Simulation summary

compound  symmetry  system  method  result
orthorhombic YLuLa6O2  Pmma, No. 51  (2,2) superlattice  SevenNet-l3i5 (machine-learned potential)  formation energy -1.11 eV per atom
orthorhombic In2Ag3Au3Sb2  Pmm2, No. 25  (1,1) superlattice  r2SCAN meta-GGA  volume 21.3 Å³ per atom